| Crystal | Symmetry | System | Functional | Remark | Result |
|---|---|---|---|---|---|
| L12 TiIr3 | #221 | - | rMS-RPBEl | - | DOS within ~0.4 eV of EF 0.700 states/eV per atom |
| (001)-oriented magnesium monosulfide surface | #136 | 10.2 Å slab | r2SCAN meta-GGA | - | surface energy per unit area 0.7 J/m2 |
| (010)-oriented K2AuCoO4 surface | #38 | 11.1 Å slab | HISS | - | maximum local spin moment 1.784 μB |
| Al6As5Sb | #146 | neutral Sb antisite on the As site (site 3 of 3), supercell of 48 atoms | r2SCAN meta-GGA | - | average outward displacement of the defect's nearest neighbors 0.145 Å; max. displacement of host atoms 0.152 Å |
| Co4GaGe3 | #146 | Ni at the Co position (next to 6 Co, 1 Ga and 6 Ge), 1 of 16 replaced | DFT (PBEsol) | - | lattice parameter a 6.434 Å; c-axis length 7.996 Å; doped-site bond distance d_avg, averaged over the 13 nearest neighbours 2.618 Å; ΔV_atom/V_atom 0.148 % |
| Rb3KAg2Sb2 | #6 | Na at the K position, 1 of 4 replaced | optB88-vdW | doubtful: it includes the strain energy of another functional's geometry | energy of substitution 0.4 eV |
| Ta3In | #223 | Mg at the In position, 1 of 8 replaced | SG4 | - | energy of substitution 1.0 eV |
| (100)-oriented HfV2P surface | #63 | 6.7 Å slab | HSE06 hybrid DFT | - | DOS within ~0.2 eV of EF 0.625 states/eV per atom |
| CaAl3Ge | P1 | neutral Al vacancy (site 1 of 3), 25-atom cell, from the pure elements | r2SCAN meta-GGA | doubtful: it includes the strain energy of another functional's geometry | formation energy 0.1 eV |
| (100)-oriented CsHgBrI2 surface | #11 | 7.8 Å slab | HISS | - | electron affinity (EA) 2.9 eV |
| WRh3 | #194 | Cr at the W position, 1 of 6 replaced | DFT (PBEsol) | - | DOS within ~0.4 eV of EF 0.783 states/eV per atom; spin polarisation near the Fermi level 13.11 %; net μ_spin per cell 1.158 μB; maximum local spin moment 1.578 μB |
| RuSn2 | #140 | Mg at the Sn position, 1 of 16 replaced | r2SCAN meta-GGA | - | DOS within ~0.4 eV of EF 0.646 states/eV per atom |